Computed values

Task: estimate the r2SCAN+U result for Cr2 O6 Sb1 [P42/mnm].
Answer: max. atomic moment 2.16 μB, saturation magnetisation μ_0M_s 0.63 T, magnitude of the spin polarization at the Fermi level 100 % and magnetic energy difference ΔE = E_other − E_FM (lowest-energy other order) 27 meV per magnetic atom